First-principles data

r2SCAN on HSE06 geometries run on indium gallium zinc oxide InGaZnO₄ (P2/m), vacancy–W defect pair (v_{Ga}–W_{In}), Ga/Zn row ordering, q = +1, S = 1/2, In site (6 × O, mean distance 2.19 Å), ~C1 symmetry (remark: not fully relaxed) finished: summed spin population Σρ(Ga) = -0.01 electrons, summed spin population Σρ(In) = 0.00 electrons, summed spin population Σρ(O) = 0.97 electrons, summed spin population Σρ(W) = 0.00 electrons, summed spin population Σρ(Zn) = 0.04 electrons
r2SCAN+rVV10 run on amorphous SiO₂ surface bearing 4.1 OH per square nanometer, etch step (*O)2SiF2 + NH3(g) → (*O)SiF2(NH2) + *OH (NH3 breaking the Si-O back bond; once the site has reacted with 1 HF), cleavage of the 1.59 Å bond of the Si initially coordinated by F at 1.57 and 1.58 Å and O at 1.59 and 1.61 Å, cell area 1.45 nm² (remark: one patch of a glass that a learned potential made; one site of one small amorphous model; other bonds change too; the saddle covers only part of the step; the surface is metastable, as it has a lower form; charges from the smooth valence density) finished: transition-state Bader charge q of the reacting silicon atom = 3.24 e, transition-state Bader charge q of the reacting oxygen atom = -1.53 e, transition-state Bader charge q of the reacting nitrogen atom = -1.60 e, transition-state Bader charge q of the reacting hydrogen atom = 0.55 e
r2SCAN+rVV10 run on fluorinated wurtzite ZnO(10-10), with 11.9 F per nm², surface O atom (bonded to 3 Zn, and to Hf of the adsorbate; 1.7 Å below the adsorbate-free surface's top heavy atom) beside reacted HfCl4 (split into Cl3Hf (on F, O and Zn) and Cl (on Zn)), coverage 0.75 per nm² (remark: the surface is metastable, as it has a lower form; other products may be lower) finished: length of the shortest oxygen–zinc bond = 1.90 Å, distance from O to its farthest bonded Zn neighbor = 2.28 Å, r(O_surf–Hf_ads) = 2.10 Å
r2SCAN on r2SCAN+rVV10 geometries run on clean (110) surface of RuAl, intact adsorbed benzotriazole, θ = 1.00 nm⁻² finished: work function with the adsorbate present = 3.95 eV